Calculations on the reaction SiH3Cl(g) → SiH2Cl* + H* (dissociative adsorption) at neighbouring atoms of two dimers in one row (bare Ge and bare Ge) on clean Si(001)-2x1 (surface cell area 2.36 nm²) with RPBE//r2SCAN+rVV10 (remark: not checked against measurements) yield a binding energy before reaction (negative if bound) of 0.20 eV.
With DD-r2SCAN, we obtain for a complex of an interstitial Li atom and Si on the Hf site in m-HfO<sub>2</sub> (most stable configuration of each charge state) (remark: not checked against measurements) an E(1+/1−) - E<sub>VBM</sub> of 5.14 eV, a shift per unit pressure of the (+1/-1) defect level measured from the valence band edge, E<sub>T</sub> − E<sub>V</sub> of 49 meV/GPa and a linear pressure coefficient of E<sub>CBM</sub> − ε(+1/-1) of -41 meV/GPa.
Calculations on Pb on Zn's site in wurtzite ZnO (P63mc) (charge +1, spin 1/2, about C3v symmetry, nucleus: Zn with 4 O at 1.97 to 1.98 Å, 5.24 Å from the atom with the most spin) with hybrid DFT (HSE06) yield an eQV_zz/h (⁶⁷Zn) of 1.91 MHz, a η<sub>EFG</sub> of 0.00 and a local spin population from Voronoi analysis of 0.001 electrons.
Calculations on Ce(C<sub>4</sub>H<sub>5</sub>NO<sub>4</sub>)(H<sub>2</sub>O)<sub>6</sub>⁺ (aq) (tricapped trigonal prismatic, doublet, ligand bound by 1 amine N and 2 carboxyl O; ligand, in any protonation state: L-aspartate) with ωB97M-V/SMD//B3LYP-D4 with no outer waters yield a smallest Wiberg bond index for carboxy O atoms bound to Ce of 0.42, a largest Wiberg bond index between Ce and a carboxyl O of the ligand of 0.46, a Wiberg index of the cerium–amine nitrogen bond of 0.34, a smallest WBI between Ce and a coordinated water molecule of 0.24 and a largest Ce–water Wiberg bond order of 0.28.
Calculations on Pd on Si's site in beta-Si3N4 (P63/m) (charge -2, spin 1, about Cs symmetry, nucleus: N with 2 Si at 1.62 to 1.64 Å and 1 Pd at 2.03 Å, 2.03 Å from the atom with the most spin, mean of 2 alike) with DD-PBE0 on HSE06 geometries yield a ¹⁴N isotropic hyperfine coupling constant of 4.46 MHz, a dipolar hyperfine coupling T of ¹⁴N (A∥ = A<sub>iso</sub> + 2T) of 1.60 MHz, a C<sub>Q</sub>(¹⁴N) of -1.35 MHz and a local spin population from Voronoi analysis of 0.098 electrons.
Calculations on a C atom (bonded to H, 2 C and Ru; C-C 1.42 to 1.44 Å, C-Ru 2.24 Å; one of 5 alike) of intact adsorbed RuCp2 on pristine iridium (111) substrate (at a coverage of 0.98/nm²) with PBEsol ΔSCF on r2SCAN+rVV10 geometries (remark: not checked against measurements; partly dissociated, with a bond stretched by over 18%; at best metastable, as a reacted form is lower; a charge-transfer final state, so the main line may lie higher) yield a vacuum-referenced C 1s binding-energy shift (work function of the adsorbate-free surface added) vs. C bonded to H, 2 C and Ru in gas-phase bis(cyclopentadienyl)ruthenium of 0.07 eV.
With HISS, we obtain for Co on the Ga site in beta-Ga<sub>2</sub>O<sub>3</sub> (C2/m) (on Ga bonded to 6 O at 2.00 Å on average, magnetization 1 μB per cell at charge +1 and 0 μB per cell at charge 0) (remark: the spin is unsure; the host also self-traps holes; such values missed their lab check) a vertical transition energy for radiative hole capture, initial charge state 0 of 0.40 eV and a vertical absorption energy for exciting a valence band electron to the defect at charge +1 of 1.91 eV.
Calculations on a complex of an O-site vacancy and Ga on the Al site in alpha-Al<sub>2</sub>O<sub>3</sub> (R-3c) (net spin moment: 0 μB for charge +2, 1 μB for charge +1, metastable defect configuration for charge +2) with hybrid DFT (HSE06) (remark: one charge is never the lowest (negative U); such barriers missed their lab check, and real ones can be far lower) yield a height of the crossing point above the initial-state minimum in the configuration coordinate diagram, electron capture at q = +2 of 2.24 eV, a Marcus-theory energy barrier to electron capture, initial charge +2 of 1.77 eV, a classical hole-capture energy barrier from the crossing of the configuration-coordinate curves, initial charge +1 of 0.47 eV and a Marcus hole-capture barrier, q = +1 of 0.41 eV.
With r2SCAN+rVV10, we obtain for the reaction N2H4(g) + H* → N2H3* + H2(g) (exchange with a surface group; the molecule's H atom bonds to the surface group's H atom, and the rest of the molecule stays on the surface) at a surface Al atom on otherwise bare AlN(11-20) surface (1.07 nm² surface cell) a zero-point vibrational energy (ZPVE) correction to the barrier from the adsorbed state of -0.08 eV, a ΔZPE‡ relative to the separated reactants of -0.04 eV, a zero-point correction to the adsorption energy of the unreacted molecule of 0.04 eV and a zero-point contribution to the reaction energy, with reactants and products each at infinite separation of -0.15 eV.
Calculations on a free-standing (211) slab of antipolar orthorhombic (Pbca) Hf<sub>0.5</sub>Zr<sub>0.5</sub>O<sub>2</sub> with 5 cation layers (Miller indices referred to a 10.0 × 5.2 × 5.1 Å cell, alternating Hf and Zr planes, 3 HF adsorbed per 90 Å² cell on each surface) with r2SCAN+rVV10 (remark: not checked against measurements) yield an E<sub>surf</sub> (mean of both faces, relative to the crystal and free HF at 0 K) of 0.4 J/m^2, a relative energy (references: bulk monoclinic P21/c and free HF, 0 K) of 136.4 meV per cation, a parent-crystal ΔE vs. bulk monoclinic (P21/c) of 21.6 meV per cation and a binding energy per adsorbed HF relative to the pristine film (negative for favorable binding) of -2.159 eV.
Calculations on gaseous Ni(NH3) (name: amminenickel) with binary-encounter-Bethe (BEB) theory on G0W0 levels//ωB97X-D3(BJ) (remark: not checked against measurements; a ground state's spin is unsure; spin-contaminated) yield a total electron ionization cross section at 8 eV of 1.09 Å², a total electron ionization cross section at 10 eV of 2.17 Å², a total electron ionization cross section at 12 eV of 3.06 Å², a total electron ionization cross section at 15 eV of 4.17 Å², a total electron ionization cross section at 20 eV of 5.67 Å² and a total electron ionization cross section at 30 eV of 7.70 Å².
Calculations on an unsupported (10-11) film of hexagonal (P-3m1) La<sub>2</sub>O<sub>3</sub>, 6 cation layers thick (3 H<sub>2</sub>O adsorbed per side per 55 Å², (2×1) surface unit cell, indices of the 3.9 × 3.9 × 6.1 Å bulk cell) with r2SCAN+rVV10 (remark: not checked against measurements; sensitive to the arrangement of H; the k-mesh can miss a band edge) yield a depth of the bulk conduction band minimum below the mean vacuum level of the two faces of 1.10 eV.
With r2SCAN+rVV10, we obtain for an antiparallel bilayer of GaSe-type GaTe sliding from AbbA BaaB to AbbA CbbC stacking (registry given bottom first, anions in caps) (remark: not checked against measurements) an interlayer binding energy (in AbbA BaaB stacking) of 14.51 meV/Å², a sliding barrier per unit cell out of AbbA BaaB stacking of 18.30 meV per unit cell, a sliding barrier per area (out of AbbA BaaB stacking) of 1.280 meV/Å² and a barrier to slide out of AbbA CbbC stacking of 16.88 meV per unit cell.
Calculations on Pt impurity in VN (P-6m2) (Δμ<sub>i</sub> ≤ 0 and vacancy E<sub>f</sub> ≥ 0 as the only bounds on the rich limits, no limits from other compounds) with DFT (r2SCAN) (remark: not checked against measurements) yield a Q<sub>int</sub> (equilibrium, V-rich, from the most stable site) of 8.78 eV and a Q<sub>int</sub> (equilibrium, N-rich, from the most stable site) of 11.49 eV.
Calculations on an O atom (bonded to 4 Zn at 1.97 to 2.08 Å) in amorphous In-Zn oxide (In:Zn = 1:3) (defect-free, quenched sample 6) with DFT (r2SCAN) (remark: such values missed their lab check; a learned potential made the glass) yield a ¹⁷O QCC (C_Q) of -2.43 MHz and a quadrupolar asymmetry of 0.41.
Calculations on Ta(NH3)Cp(CO)4 adsorbed on N-terminated ε-TaN(10-11) with RPBE//rev-vdW-DF2 (remark: the same calculation in rev-vdW-DF2 missed its lab check) yield a formation energy E<sub>f</sub> with respect to solid tantalum and gaseous CH<sub>4</sub>, H<sub>2</sub>O, NH<sub>3</sub> and H<sub>2</sub> of 12.96 eV.
Calculations on the polar Pca2₁ phase of ZrO<sub>2</sub> with 6.25 cat.% Y and 6.25 cat.% V (fully relaxed Zr<sub>28</sub>Y<sub>2</sub>V<sub>2</sub>O<sub>64</sub> supercell, one special quasi-random structure) with r2SCAN+rVV10 yield an average volume per cation of 34.27 Å³ and a d<sub>polar</sub>, anion average, referenced to fluorite sites of 0.217 Å.
With rev-vdW-DF2, we obtain for N2H4 adsorbed on Mo(321) precovered with 3.0 (CH3)3CN per nm² (1.67 nm² cell) (remark: this method missed its lab check on clean surfaces; the layer has a lower arrangement that the search missed; the search may have missed a lower arrangement of the layer; the clean surface's cell may differ in width) an E<sub>ads</sub> − E<sub>ads</sub>(clean surface), positive if weaker of 0.26 eV.
With rev-vdW-DF2, we obtain for the dissociation of adsorbed Al(CH<sub>3</sub>)<sub>3</sub> into adsorbed Al(CH<sub>3</sub>)<sub>2</sub> and CH<sub>3</sub> on Al-terminated Al<sub>3</sub>Ta(110) with 15.1 preadsorbed F atoms per nm² (1.4 nm² surface supercell) (remark: this method missed its lab check on clean surfaces' barriers; the layer has a lower arrangement that the search missed; the surface itself rearranges; counts from the reactant's rearranged layer; the top may be too high, as its layer is in a higher form than the reactant's; the search may have missed a lower arrangement of the layer; may include a further rebuilding of the surface; the path may rise further; any barrier to entering the layer is left out; only an estimate, as no saddle converged) a transition-state level on the energy profile, with the gas-phase reactant as zero of -0.59 eV.
With r2SCAN+rVV10, we obtain for the reaction O-H* + V(NEtMe)4 → O-V(NEtMe)3* + HNEtMe (first ligand exchange) on alpha-cristobalite SiO<sub>2</sub> (101) surface, single silanol coverage 4.9 /nm² (surface cell area 1.63 nm²) a zero-point correction to E<sub>ads</sub> before reaction of 0.01 eV.
Calculations on atomic P on the Co/Si-terminated CoSi2(110) surface (1.2 P atoms/nm², most stable site) with RPBE on rescaled rev-vdW-DF2 geometries (remark: the same calculation in rev-vdW-DF2 missed its lab check on pure metals) yield a P chemisorption energy (gas ref. PH<sub>3</sub> − 3/2 H<sub>2</sub>, exothermic negative) of -0.68 eV.
Calculations on a complex of Sc on the Mg site and B on the Mg site in MgO (Fm-3m) (charge +1, spin 1/2, about Cs symmetry, nucleus: O with 5 Mg at 1.97 to 2.05 Å, 2.77 Å from the atom with the most spin) with r2SCAN on HSE06 geometries yield an e²qQ/h for ¹⁷O of 1.52 MHz and a local spin population from Voronoi analysis of 0.040 electrons.
With LC-ωPBE-D3(BJ)/SMD//B3LYP-D4, we obtain for the aqueous-phase reaction between HF and SnF<sub>3</sub>(OSi(OH)<sub>3</sub>) producing Si(OH)<sub>4</sub> and SnF<sub>4</sub> (solutes in molecular (undissociated) form, 1 M in pure water, implicit solvation only) (remark: checked against only a few measurements; the continuum hydrates HF too weakly) a ΔG<sub>rxn</sub> at 25 °C of -12.3 kJ/mol.
Calculations on an O atom (in C11H10Co2O5; bonded to C; O-C 1.14 Å) of the adsorbed product of the step CCTBA → CO* + C11H10Co2O5* (CCTBA dissociates at its Co-C bond) on pristine copper (111) substrate (at a coverage of 1.14/nm²) with r2SCAN on r2SCAN+rVV10 geometries (remark: the product may have lower forms; a charge-transfer final state, so the main line may lie higher) yield a Q<sub>Bader</sub> of O (final state, incl. core-hole charge) of -0.71 e and a number of electrons gained by the adsorbate on core-hole formation from Bader analysis, which overestimates the charge transfer of 0.91.